Task: estimate the r²SCAN result for Li2Be2SiTe5 in P1.
Answer: volume 26.3 A^3/atom

Q: What does an independent-particle absorption spectrum (r2SCAN+rVV10, shifted to HSE06's gap) give for RbSnF3 in R3m (remark: on HSE06's gap)?
A: The Abbe value is 22.1 and the α(240 nm) is 21.18 per μm.

Task: estimate the GGA-PBEsol result for NaSrBr3 in P63mc.
Answer: volume 34.6 A^3/atom

Q: What does r2SCAN+rVV10 give for Ca<sub>2</sub>InS<sub>2</sub>Br<sub>3</sub> in C2/m?
A: The average electron effective mass is 0.46 m₀.

Task: estimate the r2SCAN+rVV10 result for ZrOF2·3H2O in Cmcm.
Answer: volume 9.2 A^3/atom

Task: estimate the GGA-PBEsol result for NaTbTl<sub>4</sub>Pb<sub>2</sub> in I4/mmm (remark: 4f moments left out).
Answer: magnetization M 0.00 Bohr magnetons per atom

Task: estimate the r2SCAN+rVV10 result for BiSbI2 in C2/m.
Answer: magnetization M 0.00 Bohr magnetons per atom

Task: estimate the r2SCAN+rVV10 result for olivine-type Na<sub>2</sub>ZnCl<sub>4</sub>.
Answer: E<sub>form</sub> -1.85 eV per atom

Task: estimate the G0W0 with spin-orbit coupling result for Mg(IO<sub>3</sub>)<sub>2</sub> in P2<sub>1</sub>.
Answer: calculated band-gap energy 5.96 eV

Task: estimate the DD-r2SCANH with spin-orbit coupling result for PbYCuSe<sub>2</sub>S in Cmcm.
Answer: DD-r2SCANH minimum direct gap minus fundamental gap 0.25 eV

Q: What does GGA-PBE give for CeCo₂B₆ in Immm?
A: The volume is 9.0 A^3/atom.

Task: estimate the HSE result for Ge<sub>5</sub>Te<sub>4</sub>I<sub>2</sub> in Cm.
Answer: calculated smallest valence-to-conduction band separation at the same k-point 1.01 eV

Q: What does DFT-LDA give for LaZr<sub>2</sub>Os<sub>5</sub>Ir in I4mm?
A: The absorption length at 30.4 nm (TDDFT) is 13.9 nm, the absorption length at 58.4 nm (TDDFT) is 6.4 nm, the TDDFT reflectance at 30.4 nm is 2.04 % and the TDDFT reflectance at 58.4 nm is 18.0 %.

Experiment gives MgSiO3 (phase not stated) a static permittivity of 6 (ceramic, at 1 MHz).
Task: estimate the HSE result for akimotoite (MgSiO<sub>3</sub>).
Answer: static k value 9.3

Task: estimate the PBEsol with the coupling to phonons result for Sc<sub>2</sub>Rh<sub>4</sub>PbBi in P4/mmm.
Answer: electronic specific heat coefficient γ 9.70 mJ/(mol K²)

Q: What does RPBE against the same mixture give for AcNiSb in P63/mmc (compare: mixture)?
A: The E<sub>RPBE</sub>(compound) − E<sub>RPBE</sub>(competing-phase mixture) is 19 meV per atom.